First-principles data

formula, symmetry, case, functional, Bader charge of the Nb atom (defect charge +2) [e], Bader charge of the Nb atom (defect charge +1) [e], Bader charge of the Nb atom (defect charge 0) [e], Bader charge of the Nb atom (defect charge -1) [e]
YAG (YAG), Ia-3d, Nb_{Y} center, r2SCAN meta-GGA, 2.88, 2.50, 2.06, 1.67